Simulation summary

DFT-r2SCAN predicts that Ba_In in bixbyite indium oxide (S6-symmetric In site, charge -1) has a minimum principal value of the onsite force-constant tensor Φ_ii of the barium atom of 4.8 eV/Å², an on-site IFC of Ba (intermediate axis) of 14.1 eV/Å² and a Ba self-force constant along the stiffest principal axis of 14.1 eV/Å².
DFT-PBEsol predicts that Ba on C's site in C [Fd-3m] (charge -2) (remark: from a small supercell, whose images affect the defect strongly) has a Ba self-force constant (same in all directions) of 34.2 eV/Å².